Simulation summary

crystal	space group	system	theory	remark	result
GeSi3C3Sn	P1	neutral Sn interstitial, 32-atom cell	LDA	-	density of states within about 0.4 eV of the Fermi level 0.147 states/eV per atom
orthorhombic Ni2 O5 P1	No. 70	-	PBEsol	-	density of states within about 0.4 eV of the Fermi level 0.272 states/eV per atom; largest spin moment on one atom 1.220 μB
ScFe2Al4	I4/mmm	-	HSEsol	-	density of states within about 0.4 eV of the Fermi level 0.372 states/eV per atom; spin polarisation near the Fermi level -19.60 %; largest spin moment on one atom 2.759 μB
tetragonal Ag14 In1 Sn1	No. 123	neutral argon in an interstitial position (Ar_i), 32 atoms/cell	PBEsol	-	density of states within about 0.4 eV of the Fermi level 0.274 states/eV per atom
cubic Ga2 Mn1 Ni3 V2	No. 224	-	r²SCAN	-	density of states within about 0.4 eV of the Fermi level 0.775 states/eV per atom
SrPt4Ge12	Im-3	Si substituting for Ge, 8.33% Si	MS0	-	density of states within about 0.4 eV of the Fermi level 0.453 states/eV per atom
monoclinic Cu1 Ni1 S4	No. 15	-	LDA	-	density of states within about 0.4 eV of the Fermi level 0.530 states/eV per atom
monoclinic Fe1 Ni1 Se4	No. 14	-	BEEF-vdW	-	density of states within about 0.4 eV of the Fermi level 0.632 states/eV per atom; spin polarisation near the Fermi level -0.22 %; largest spin moment on one atom 0.265 μB
tetragonal As1 Au3 Ba2 Sn4	No. 115	neutral tin-site vacancy (V_Sn) (site 2 of 3), 30 atoms/cell	r²SCAN	-	density of states within about 0.4 eV of the Fermi level 0.397 states/eV per atom
rhombohedral Ni2 Ti2 Zn3	No. 166	cobalt dopant on a nickel site (Co_Ni), 1 out of 8	PBEsol	-	density of states within about 0.4 eV of the Fermi level 0.494 states/eV per atom
rhombohedral As1 Ca2 Rh3	No. 166	neutral boron in an interstitial position (B_i), 24 atoms/cell	HISS+SOC	-	density of states within about 0.4 eV of the Fermi level 0.313 states/eV per atom
Ta2WMoP4	P-6m2	neutral Ta vacancy, 32-atom cell	r2SCAN+D3(BJ)	doubtful: the average over energy may be far from the value at the Fermi level itself, and can even change the other way	density of states within about 0.4 eV of the Fermi level 0.385 states/eV per atom
monoclinic Hf1 N7 Zr6	No. 12	neutral hafnium-on-zirconium antisite defect (Hf_Zr) (site 3 of 3), 28 atoms/cell	r²SCAN	-	density of states within about 0.4 eV of the Fermi level 0.305 states/eV per atom
TiCu3Ni2	R3m	-	OFR2	-	density of states within about 0.4 eV of the Fermi level 0.654 states/eV per atom; energy of mixing from TiCu5 and TiNi5 in the F-43m structure 11.70 meV/atom
PdCu2	I4/mmm	neutral Cu vacancy, 27-atom cell	r2SCAN+SOC	-	density of states within about 0.4 eV of the Fermi level 0.330 states/eV per atom
cubic P4 Pa3	No. 220	-	HSE12s	-	density of states within about 0.4 eV of the Fermi level 0.733 states/eV per atom
ZrTiSe4	P2/m	-	rev-vdW-DF2	-	density of states within about 0.4 eV of the Fermi level 0.288 states/eV per atom
triclinic Ga3 La1 Mg9	No. 2	indium dopant on a magnesium site (In_Mg) (12-fold site), 1 out of 18	HSE06	-	density of states within about 0.4 eV of the Fermi level 0.345 states/eV per atom
rhombohedral PtB (platinum monoboride)	No. 166	chlorine dopant on a boron site (Cl_B), 1 out of 14	vdW-DF3-opt2	-	density of states within about 0.4 eV of the Fermi level 0.272 states/eV per atom
rhombohedral Co1 Ir1 La6	No. 148	-	PBEsol	-	density of states within about 0.4 eV of the Fermi level 1.144 states/eV per atom
tetragonal Al4 Ta2 Zr1	No. 139	neutral zirconium-on-aluminum antisite defect (Zr_Al), 28 atoms/cell	r2SCAN+SOC	-	density of states within about 0.4 eV of the Fermi level 0.473 states/eV per atom
SrPd2ZnGa	I-4m2	neutral Pd vacancy, 25-atom cell	r2SCAN+SOC	-	density of states within about 0.4 eV of the Fermi level 0.427 states/eV per atom
monoclinic Co3 In2 O8	No. 12	neutral indium-site vacancy (V_In), 26 atoms/cell	LDA	-	density of states within about 0.4 eV of the Fermi level 0.646 states/eV per atom; spin polarisation near the Fermi level -38.03 %; net spin moment of the cell 4.657 μB; largest spin moment on one atom 0.625 μB
Zr10Ga6C	P-31m	neutral Zr vacancy (site 2 of 3), 34-atom cell	HISS	-	density of states within about 0.4 eV of the Fermi level 0.510 states/eV per atom
monoclinic Al15 Ga1 Hf4 Ti4	No. 8	long dopant–dopant distance	SG4	-	density of states within about 0.4 eV of the Fermi level 0.433 states/eV per atom
Sc4Pt3Ga	R-3m	neutral Pt vacancy (8-fold site), 32-atom cell	HSE06	-	density of states within about 0.4 eV of the Fermi level 0.441 states/eV per atom
tetragonal Ge1 La5 Se4	No. 87	neutral hydrogen in an interstitial position (H_i), 30 atoms/cell	r2SCAN-L	-	density of states within about 0.4 eV of the Fermi level 0.478 states/eV per atom
1T-platinum(IV) selenide	No. 164	-	LDA	-	density of states within about 0.4 eV of the Fermi level 0.280 states/eV per atom
TaWMo5	I4mm	neutral Mo-on-Ta antisite, 35-atom cell	PBEsol	-	density of states within about 0.4 eV of the Fermi level 0.522 states/eV per atom
monoclinic Au1 Bi1 Mg1 Te3	No. 11	cadmium dopant on a magnesium site (Cd_Mg), 1 out of 4	PBEsol	-	density of states within about 0.4 eV of the Fermi level 0.223 states/eV per atom
orthorhombic Ga1 Sr1 Zn1	No. 44	neutral gallium-site vacancy (V_Ga), 24 atoms/cell	PBEsol	-	density of states within about 0.4 eV of the Fermi level 0.519 states/eV per atom
monoclinic As3 Ga5 N2	No. 5	neutral arsenic-site vacancy (V_As) (site 1 of 2), 30 atoms/cell	PBEsol	-	density of states within about 0.4 eV of the Fermi level 0.125 states/eV per atom